DFT results

## film of hexagonal BN(0001) on AgAlS2(110), fit 2
r2SCAN+rVV10 results
ideal work of separation (W_sep): 0.245 J/m²
shortest film–substrate distance: 3.15 Å
interface dipole Δ: -0.180 eV

## Fm-3m LiBr(100) on Cm InGa3N4(010) [wurtzite (11-20)]
r2SCAN+rVV10 results
ideal work of separation (W_sep): 1.22 J/m²
shortest film–substrate distance: 1.97 Å
interface dipole Δ: -0.462 eV

## Pm-3m RuAl(110) on Pm-3m SrTiO3(100)
r2SCAN+rVV10 results
remark: this method failed a lab check: work of separation
ideal work of separation (W_sep): 1.63 J/m²

## film of Ca4Sb2O(001) on MgCN2(01-12)
r2SCAN+rVV10 results
ideal work of separation (W_sep): 0.493 J/m²
shortest film–substrate distance: 2.54 Å
interface dipole Δ: 0.800 eV

## Pm-3m SrMnO3(110) on Fm-3m CeO2(110)
r2SCAN+rVV10 results
ideal work of separation (W_sep): 1.18 J/m²
shortest film–substrate distance: 2.31 Å
interface dipole Δ: 1.05 eV

## film of Pt3Te4(0001) on LiH(100)
r2SCAN+rVV10 results
remark: this method failed a lab check: work of separation
ideal work of separation (W_sep): 0.291 J/m²

## film of MgO2H2(0001) on MnPS3(001)
r2SCAN+rVV10 results
ideal work of separation (W_sep): 0.248 J/m²
shortest film–substrate distance: 2.42 Å
interface dipole Δ: -0.118 eV

## film of SrF2(110) on MgSiAs2(101)
r2SCAN+rVV10 results
ideal work of separation (W_sep): 0.817 J/m²
shortest film–substrate distance: 1.88 Å
interface dipole Δ: -1.59 eV

## film of Ge2Sb2Te5(0001) on MgAs4(100)
r2SCAN+rVV10 results
ideal work of separation (W_sep): 0.257 J/m²
shortest film–substrate distance: 2.80 Å
interface dipole Δ: -0.164 eV

## film of V(110) on SnTe(110)
r2SCAN+rVV10 results
remark: this method failed a lab check: work of separation
ideal work of separation (W_sep): 2.42 J/m²

## Fm-3m KCl(100) on I4/mmm Cs2HgO2(001), fit 2
r2SCAN+rVV10 results
ideal work of separation (W_sep): 0.179 J/m²
shortest film–substrate distance: 2.67 Å
interface dipole Δ: 0.655 eV

## film of ZnF2(100) on ZrS3(001)
r2SCAN+rVV10 results
ideal work of separation (W_sep): 0.217 J/m²
shortest film–substrate distance: 3.07 Å
interface dipole Δ: 0.298 eV

## film of PtCoO2(01-12) on monoclinic HfO2(11-1)
r2SCAN+rVV10 results
remark: this method failed a lab check: work of separation
ideal work of separation (W_sep): 1.72 J/m²

## film of GaP(110) on Ga2Te5(101)
r2SCAN+rVV10 results
ideal work of separation (W_sep): 0.914 J/m²
shortest film–substrate distance: 2.37 Å
interface dipole Δ: 0.112 eV

## film of ZrSiO4(110) on RbHoSe2(10-14)
r2SCAN+rVV10 results
ideal work of separation (W_sep): 0.547 J/m²
shortest film–substrate distance: 2.39 Å
interface dipole Δ: 0.524 eV

## film of V3Sn(110) on BaZrO3(110)
r2SCAN+rVV10 results
remark: this method failed a lab check: work of separation
ideal work of separation (W_sep): 2.20 J/m²

## film of Si(110) on CuGaS2(110)
r2SCAN+rVV10 results
ideal work of separation (W_sep): 2.19 J/m²
shortest film–substrate distance: 2.22 Å
interface dipole Δ: 0.302 eV

## Cmcm CaSO4(100) on I41/a ZrGeO4(112), fit 2
r2SCAN+rVV10 results
ideal work of separation (W_sep): 1.30 J/m²
shortest film–substrate distance: 1.98 Å
interface dipole Δ: -1.26 eV

## Fm-3m KCl(100) on P4/mmm K2PdCl4(001)
r2SCAN+rVV10 results
ideal work of separation (W_sep): 0.211 J/m²
shortest film–substrate distance: 3.02 Å
interface dipole Δ: 1.23 eV

## P63/mmc C(0001) on Fm-3m MgS(100)
r2SCAN+rVV10 results
remark: this method failed a lab check: work of separation
ideal work of separation (W_sep): 0.325 J/m²

## film of SrNbO3(010) on SrRuO3(010)
r2SCAN+rVV10 results
ideal work of separation (W_sep): 3.97 J/m²
shortest film–substrate distance: 2.10 Å
Φ(film) − Φ(substrate): -2.34 eV

## film of hexagonal Co(0001) on Na2Te(111)
r2SCAN+rVV10 results
remark: this method failed a lab check: work of separation
ideal work of separation (W_sep): 0.653 J/m²

## Fm-3m SrO(100) on Fm-3m MgO(100)
r2SCAN+rVV10 results
ideal work of separation (W_sep): 0.521 J/m²
shortest film–substrate distance: 2.21 Å
interface dipole Δ: -0.793 eV

## film of SrCl2(111) on Li2CeP2(0001)
r2SCAN+rVV10 results
ideal work of separation (W_sep): 0.229 J/m²
shortest film–substrate distance: 2.68 Å
interface dipole Δ: 0.129 eV

## film of WC(10-11) on Sb(0001)
r2SCAN+rVV10 results
ideal work of separation (W_sep): 1.90 J/m²
shortest film–substrate distance: 2.67 Å
Φ(film) − Φ(substrate): -0.0285 eV

## film of SrZnO2(001) on Ge(111)
r2SCAN+rVV10 results
ideal work of separation (W_sep): 1.38 J/m²
shortest film–substrate distance: 1.91 Å
interface dipole Δ: -2.34 eV

## film of AlInAs2(001) [zincblende (100)] on PrOBr(001)
r2SCAN+rVV10 results
ideal work of separation (W_sep): 0.417 J/m²
shortest film–substrate distance: 3.07 Å
interface dipole Δ: 0.197 eV

## Fm-3m CaS(100) on F-43m ZnSe(100)
r2SCAN+rVV10 results
ideal work of separation (W_sep): 0.808 J/m²
shortest film–substrate distance: 2.38 Å
interface dipole Δ: -1.22 eV

## film of CdF2(110) on Ta3N5(001)
r2SCAN+rVV10 results
ideal work of separation (W_sep): 1.94 J/m²
shortest film–substrate distance: 1.99 Å
interface dipole Δ: 0.793 eV

## film of Ca(111) on ThRh3(111)
r2SCAN+rVV10 results
ideal work of separation (W_sep): 2.41 J/m²
shortest film–substrate distance: 2.64 Å
Φ(film) − Φ(substrate): -0.733 eV

## I-42d AgInTe2(110) on Fm-3m PbTe(110), fit 2
r2SCAN+rVV10 results
ideal work of separation (W_sep): 0.703 J/m²
shortest film–substrate distance: 2.81 Å
interface dipole Δ: 0.388 eV

## film of NaF(100) on Li2O(111)
r2SCAN+rVV10 results
ideal work of separation (W_sep): 0.319 J/m²
shortest film–substrate distance: 2.06 Å
interface dipole Δ: -0.447 eV